Computed values

When TaRh2Ir (space group P4/mmm) is calculated with r²SCAN, the wavelength of the dip in R(λ) is 740 nm and the reflectivity at the dip wavelength is 52 %.
We ran r2SCAN+rVV10 on PtTeSe (space group P3m1) and found that its wavelength of the dip in R(λ) is 740 nm and its reflectivity at the dip wavelength is 53 %.